Calculated properties

compound, system, theory, remark, defect-induced shift of the same atom's O K-edge onset [eV], shift in the center of gravity of the O K-edge absorption relative to the same atom without the defect [eV]
non-crystalline In-Ga oxide of metal composition In:Ga = 1:5, "O atom (neighbours Ga at 1.86 Å (which has 4 O), Ga at 1.92 Å (3 O), Ga at 1.98 Å (5 O); 2.4 Å from the defect) at an O vacancy (charge 0; the missing O was bonded to 1 In and 2 Ga; nearest metals In at 1.4 Å, Ga at 1.5 Å, Ga at 2.5 Å, In at 3.4 Å and Ga at 3.6 Å)", LAK with a full core hole on r2SCAN geometries, such values missed their lab check; a learned potential made the glass, 0.06, -0.10
non-crystalline Ga-Zn oxide of metal composition Ga:Zn = 1:5, "O atom (neighbours Ga at 1.85 Å (which has 4 O), Zn at 1.91 Å (4 O), Zn at 1.98 Å (3 O); 2.44 Å from the defect) at an O vacancy (charge 0; the missing O was bonded to 1 Ga and 3 Zn; nearest metals Zn at 1.3 Å, Zn at 1.6 Å, Zn at 1.8 Å, Ga at 2.3 Å and Zn at 3.3 Å)", r2SCAN with half a core hole, such values missed their lab check; a learned potential made the glass, -0.51, -0.01